Simulation summary

| Compound | Symmetry | Case | experimental value | Functional | Result |
|---|---|---|---|---|---|
| Ca3Sc4O9 | No. 148 | - | - | HSE | density ρ 3.560 g cm⁻³; average nearest-neighbor distance 2.119 Å; a-axis lattice constant 5.537 Å; lattice parameter c 23.40 Å; mean first-shell distance at the Ca site 2.674 Å |
| MgTe (magnesium telluride) | No. 136 | - | MgTe (wurtzite, P63mc): density = 3.85 g/cm³ | r²SCAN | density ρ 3.579 g cm⁻³; average nearest-neighbor distance 2.782 Å; a-axis lattice constant 7.794 Å; lattice parameter c 4.641 Å; ⟨dNN⟩ (Te site, 4-fold coordination) 2.799 Å |
| Sn2Se3 (tin sesquiselenide) | No. 166 | - | - | r2SCAN+rVV10 | density ρ 6.055 g cm⁻³; average nearest-neighbor distance 2.778 Å; a-axis lattice constant 3.997 Å; lattice parameter c 28.20 Å; ⟨dNN⟩ (Sn site, 6-fold coordination) 2.833 Å |
| Mg2CoCu3 | R-3m | - | - | r²SCAN | density ρ 6.048 g cm⁻³; average nearest-neighbor distance 2.565 Å; a-axis lattice constant 4.843 Å; lattice parameter c 12.09 Å; average distance between Cu and its 6 nearest neighbours 2.432 Å |
| Sn3GeO4 | No. 6 | - | - | r2SCAN+rVV10 | density ρ 5.464 g cm⁻³; average nearest-neighbor distance 2.043 Å; a-axis lattice constant 4.096 Å; b lattice parameter 3.225 Å; lattice parameter c 11.34 Å; β (conventional cell) 90.58 deg |
| Au3In | No. 139 | - | - | r²SCAN | density ρ 15.95 g cm⁻³; average nearest-neighbor distance 2.943 Å; a-axis lattice constant 4.162 Å; lattice parameter c 8.485 Å; ⟨dNN⟩ (Au site, 12-fold coordination) 2.962 Å |
| Mg5InZn | No. 123 | - | - | r²SCAN | density ρ 3.237 g cm⁻³; average nearest-neighbor distance 2.870 Å; a-axis lattice constant 4.548 Å; lattice parameter c 7.484 Å; ⟨dNN⟩ (Zn site, 8-fold coordination) 2.758 Å |
| Hf3ZrN4 | No. 25 | - | - | r²SCAN | density ρ 12.09 g cm⁻³; average nearest-neighbor distance 2.264 Å; a-axis lattice constant 3.153 Å; b lattice parameter 5.444 Å; lattice parameter c 5.464 Å; ⟨dNN⟩ (Zr site, 6-fold coordination) 2.290 Å |
| RbRaF6 | No. 200 | -1% uniaxial strain along [001] | - | r²SCAN | density ρ 5.058 g cm⁻³; average nearest-neighbor distance 2.260 Å; shortest center-to-vertex distance in the Ra coordination polyhedron 2.776 Å; d_max from Ra to its first coordination shell 2.796 Å; average lateral strain 0.346 % |
| CaLa3 | No. 187 | - | - | r²SCAN | density ρ 4.853 g cm⁻³; average nearest-neighbor distance 3.737 Å; a-axis lattice constant 3.790 Å; lattice parameter c 12.56 Å; ⟨dNN⟩ (La site, 12-fold coordination) 3.791 Å |
| SrMgAuSiGe | No. 20 | - | - | r²SCAN | density ρ 6.452 g cm⁻³; average nearest-neighbor distance 2.682 Å; a-axis lattice constant 6.181 Å; b lattice parameter 11.05 Å; lattice parameter c 6.171 Å; average distance between Si and its 5 nearest neighbours 2.588 Å |
| CaVO3 | No. 63 | - | CaVO3 (perovskite type, Pnma): density = 4.291 g/cm³ (X-ray cell volume) | r²SCAN | density ρ 2.769 g cm⁻³; average nearest-neighbor distance 1.887 Å; a-axis lattice constant 5.485 Å; b lattice parameter 11.40 Å; lattice parameter c 5.334 Å; mean first-shell distance at the Ca site 2.239 Å |